DFT (PBE) run on AlCo [P-6m2, #187] finished: density = 5.801 g/cm3, average distance from each atom to its closest neighbor = 2.469 Å, length of lattice vector a = 2.735 Å, c-axis lattice parameter = 3.796 Å, mean distance d_avg of the 12 nearest atoms from the Co site = 2.602 Å [measured: AlCo (B2, Pm-3m): density 6.14 g/cm³ (from lattice parameters)]
rVV10 run on CdSnO2 [P4mm] finished: density = 6.091 g/cm3, average distance from each atom to its closest neighbor = 2.245 Å, length of lattice vector a = 4.030 Å, c-axis lattice parameter = 4.417 Å, mean distance d_avg of the 4 nearest atoms from the Cd site = 2.244 Å